Simulation summary

[PBEsol] Sn2Ge4TeS5 [Pm, no. 6]: energy of mixing from SnGe2Te3 and SnGe2S3 in the P21/m structure = 25.12 meV/atom